Calculations on AlIn2GaAs4 (P-42m) (+0.8% uniaxial strain along [001]) with HSE06@PBE yield a calculated band gap of 0.94 eV.